crystal	system	theory	remark	ΔE_diss(0 K) [eV]
gas-phase dissociation TiMeF2 → TiF2 + CH3	-	r2SCAN-D4//ωB97X-D3(BJ)	not checked against measurements	2.69
vapor-phase elimination of atomic Cl from PtCl3 to give PtCl2	-	CCSD(T)//ωB97X-D3(BJ)	not checked against measurements	1.80
splitting of AsCl(g) into atomic arsenic and atomic chlorine	-	CCSD(T)//ωB97X-D3(BJ)	not checked against measurements	2.98
gas-phase dissociation (CH2SiCl2)2 → C2H3Cl4Si2 (SMILES Cl[Si]1(Cl)[CH][Si](Cl)(Cl)C1) + H	parent molecule: 1,1,3,3-tetrachloro-1,3-disilacyclobutane	PBE0-D3(BJ)//ωB97X-D3(BJ)	not checked against measurements	4.11
splitting of MoS(g) into atomic molybdenum and atomic sulfur	-	r2SCAN-D4//ωB97X-D3(BJ)	not checked against measurements	3.83
the gas-phase dissociation WH2F2 → WHF2 + H	-	CCSD(T)//ωB97X-D3(BJ)	not checked against measurements; a ground state's spin is unsure	2.94
vapor-phase elimination of atomic Br from NbBr3 to give NbBr2	-	CCSD(T)//ωB97X-D3(BJ)	not checked against measurements	3.61
gas-phase dissociation MgH(tBu) → MgH + tBu	-	CCSD(T)//ωB97X-D3(BJ)	not checked against measurements	2.13
gas-phase dissociation AlH(NMe2)2 → Al(NMe2)2 + H	-	B2GP-PLYP-D3(BJ)//ωB97X-D3(BJ)	not checked against measurements	3.64
gas-phase dissociation WOCl4(SMe2) → WCl4(SMe2) + O	-	ωB97M-V//ωB97X-D3(BJ)	not checked against measurements	5.43
gas-phase dissociation PGMEA → CH3CHOC(O)CH3 + CH2OMe	parent molecule: 1-methoxy-2-propyl acetate	B2GP-PLYP-D3(BJ)//ωB97X-D3(BJ)	not checked against measurements	3.50
vapor-phase elimination of atomic Cl from PtOCl2 to give PtOCl	-	PBE0-D3(BJ)//ωB97X-D3(BJ)	not checked against measurements; a ground state's spin is unsure	2.22
gas-phase dissociation MoCp2F2 → MoCp2F + F	-	PBE0-D3(BJ)//ωB97X-D3(BJ)	not checked against measurements	3.84
vapor-phase elimination of atomic Cl from GaCl2 to give GaCl	-	B2GP-PLYP-D3(BJ)//ωB97X-D3(BJ)	not checked against measurements	2.01
MgH(OH) → MgH + OH (gas phase)	-	CCSD(T)//ωB97X-D3(BJ)	not checked against measurements	4.82
gas-phase dissociation BH(NEtMe) → B(NEtMe) + H	-	PBE0-D3(BJ)//ωB97X-D3(BJ)	not checked against measurements	3.13
gas-phase dissociation BH3(NCMe) → BH2(NCMe) + H	NCMe: acetonitrile	PBE0-D3(BJ)//ωB97X-D3(BJ)	not checked against measurements	3.00
vapor-phase elimination of atomic I from AlFI2 to give AlFI	-	PBE0-D3(BJ)//ωB97X-D3(BJ)	not checked against measurements	3.34
the gas-phase dissociation Sc(MeCp)2 → Sc(MeCp) + MeCp	-	PBE0-D3(BJ)//ωB97X-D3(BJ)	not checked against measurements	4.33
gas-phase dissociation Sn(OtBu) → Sn + OtBu	-	CCSD(T)//ωB97X-D3(BJ)	not checked against measurements; an atom's spin-orbit lowering may be too small	3.31
gas-phase dissociation GeCl2(NCMe) → GeCl(NCMe) + Cl	NCMe: acetonitrile	ωB97M-V//ωB97X-D3(BJ)	not checked against measurements	4.07
gas-phase dissociation Ti(SiMe3)Cl3 → TiCl3 + SiMe3	-	r2SCAN-D4//ωB97X-D3(BJ)	not checked against measurements	1.89
the gas-phase dissociation AlFCl → AlF + Cl	-	CCSD(T)//ωB97X-D3(BJ)	not checked against measurements	2.85
the gas-phase dissociation HfFCl → HfF + Cl	-	CCSD(T)//ωB97X-D3(BJ)	not checked against measurements; spin-contaminated	4.97
gas-phase dissociation Rh(iPr-amd)(CO) → Rh(iPr-amd) + CO	iPr-amd: N,N'-diisopropylacetamidinato	B2GP-PLYP-D3(BJ)//ωB97X-D3(BJ)	not checked against measurements; a ground state's spin is unsure	2.70
gas-phase dissociation Ni(CO)2(SMe2) → Ni(CO)2 + Me2S	-	B2GP-PLYP-D3(BJ)//ωB97X-D3(BJ)	not checked against measurements	1.48
gas-phase dissociation SiH2Me → SiH2 + CH3	-	r2SCAN-D4//ωB97X-D3(BJ)	not checked against measurements	2.92
gas-phase dissociation ZnMe(tBu) → ZnMe + tBu	-	ωB97M-V//ωB97X-D3(BJ)	not checked against measurements	2.55
gas-phase dissociation Mo(OMe) → Mo + OCH3	-	ωB97M-V//ωB97X-D3(BJ)	not checked against measurements	3.01
B(GeH3)Cl2 → BCl2 + GeH3 (gas phase)	-	B2GP-PLYP-D3(BJ)//ωB97X-D3(BJ)	not checked against measurements	3.47
vapor-phase elimination of atomic Cl from AlCl(OH) to give Al(OH)	-	B2GP-PLYP-D3(BJ)//ωB97X-D3(BJ)	not checked against measurements	2.99
gas-phase dissociation Fe(CO)4(CNMe) → Fe(CO)4 + CNMe	CNMe: methyl isocyanide	ωB97M-V//ωB97X-D3(BJ)	not checked against measurements; the double hybrid and the other functionals disagree; a ground state's spin is unsure	1.57